Calculated properties

Calculations on IrNi3B2 (space group C2/m, no. 12) with HSE06 (remark: doubtful: it includes the strain energy of another functional's geometry) yield a heat of formation of -0.18 eV/atom.

Calculations on Sc2ZrAl6 (space group P6/mmm) with SG4 (remark: doubtful: it includes the strain energy of another functional's geometry) yield a heat of formation of -0.47 eV/atom.

Calculations on LaYGe3 (space group Cmcm, no. 63) with HSE06 (remark: doubtful: it includes the strain energy of another functional's geometry) yield a heat of formation of -0.82 eV/atom.

Calculations on CaScTaIr2 (space group I-4m2, no. 119) with PET-MAD-S 1.6 (machine-learned potential) yield a heat of formation of -0.66 eV/atom.